Simulation summary

GAM predicts that Sn replacing In (SnIn) in Np2Ni2In (space group P4/mbm) (1 out of 6) (remark: not the ground state; doubtful: it includes the strain energy of another functional's geometry) has a substitution energy of -0.89 eV.
DFT-LDA predicts that O substituting for N in ε-Ti2N (space group P42/mnm) (1 in 8) (remark: doubtful: it includes the strain energy of another functional's geometry) has a substitution energy of -1.36 eV.
SevenNet-l3i5 (machine-learned potential) predicts that Cl replacing O (ClO) (next to 2 Zr) in Ba3Zr2TaO9 (space group P-3m1) (1 out of 18) has a substitution energy of 4.16 eV.
SG4 predicts that In replacing Sn (InSn) in IrSnSe (space group P21/c) (1 out of 12) (remark: doubtful: it includes the strain energy of another functional's geometry) has a substitution energy of 0.93 eV.
SevenNet-l3i5 (machine-learned potential) gives Ni replacing Ag (NiAg) in Ti3AgCu4 (space group Pmm2) (1 out of 4) a substitution energy of -0.81 eV.
HSE06 hybrid DFT gives Zr replacing Ta (ZrTa) in TiSi3TaC5 (space group P3m1) (1 out of 4) (remark: doubtful: it includes the strain energy of another functional's geometry) a substitution energy of 0.10 eV.
MACE-MPA-0+D3(BJ) (machine-learned potential) gives Lu replacing La (LuLa) (8-fold site) in LaTaN2O (space group Pmc21) (1 out of 8) (remark: doubtful) a substitution energy of 0.37 eV.
HSE06+D3(BJ) gives I replacing Br (IBr) in AuSe6Br2 (space group P-1) (1 out of 6) (remark: doubtful: it includes the strain energy of another functional's geometry) a substitution energy of 0.02 eV.
MS1 predicts that N replacing As (NAs) (site 6 of 6) in In5GaAs6 (space group P3m1) (1 out of 18) (remark: doubtful: it includes the strain energy of another functional's geometry) has a substitution energy of 1.47 eV.
r2SCAN meta-GGA gives Sb substituting for Cr (site 2 of 2) in RbCrCl3 (space group C2/c) (1 in 8) (remark: not the ground state) a substitution energy of 2.69 eV.
DFT (PBEsol) gives Bi substituting for Cd in K2CaCdSb2 (space group P-4m2) (1 in 4) a substitution energy of 1.14 eV.
DFT (PBEsol) predicts that As replacing Ge (AsGe) (site 6 of 6) in SnSi6CGe6 (space group Cm) (1 out of 18) has a substitution energy of -0.14 eV.
DFT-LDA predicts that Bi replacing Se (BiSe) (site 2 of 3) in Ba2Se3S (space group P1) (1 out of 18) (remark: doubtful: it includes the strain energy of another functional's geometry) has a substitution energy of 1.23 eV.
DFT-LDA predicts that Sn replacing Al (SnAl) in Mg3ZnAl3 (space group P63/m) (1 out of 12) (remark: doubtful: it includes the strain energy of another functional's geometry) has a substitution energy of 0.21 eV.
SevenNet-0 (machine-learned potential) predicts that Cl replacing O (ClO) (site 1 of 2) in TaTi2O6 (space group P42/mnm) (1 out of 24) has a substitution energy of 3.45 eV.
HSE06 hybrid DFT predicts that As replacing Si (AsSi) (9-fold site) in Y3Pt2Si3 (space group Cmcm) (1 out of 18) has a substitution energy of -0.74 eV.
r²SCAN+SOC gives Ge replacing In (GeIn) (site 6 of 7) in Ti5In11 (space group P4mm) (1 out of 22) (remark: doubtful: it includes the strain energy of another functional's geometry) a substitution energy of 0.10 eV.
r²SCAN+D3(BJ) predicts that Ga replacing Ge (GaGe) in MgGeAs2 (space group I-42d) (1 out of 8) (remark: doubtful: it includes the strain energy of another functional's geometry) has a substitution energy of 0.20 eV.
DFT (PBEsol) gives Nb substituting for W in WP2 (space group C2/m) (1 in 12) a substitution energy of -0.86 eV.
r2SCAN meta-GGA predicts that Lu substituting for Pt (site 2 of 3) in Pt3Al (space group P4/mbm) (1 in 24) has a substitution energy of -1.93 eV.
SevenNet-l3i5 (machine-learned potential) predicts that Zn replacing Cu (ZnCu) in MgNi2Cu3 (space group C2/m) (1 out of 18) has a substitution energy of -0.25 eV.
r2SCAN meta-GGA gives Zr replacing Sc (ZrSc) (14-fold site) in Mg5Sc3 (space group Cmmm) (1 out of 12) a substitution energy of 0.33 eV.
DFT-LDA predicts that Ir replacing Mg (IrMg) in ilmenite-type MgTiO3 (1 out of 8) (remark: doubtful: it includes the strain energy of another functional's geometry) has a substitution energy of 6.85 eV.
DFT (PBEsol) gives As replacing W (AsW) in W2B (space group I4/mcm) (1 out of 16) a substitution energy of 2.52 eV.